DFT results

PBE0-D3(BJ) predicts that the gas-phase reaction Sc(OMe)3 → Sc(OMe)2 + OMe has a r(Sc-O), leaving ligand, reactant geometry of 1.870 Å, a total Wiberg-Mayer bond order to the leaving ligand of 0.89, a reciprocal of the compliance constant of the bond that breaks of 346 N/m, a Bader charge of the leaving ligand in the reactant of -0.70 e and a bond snapping energy (electronic, unrelaxed fragments) of 473 kJ mol⁻¹.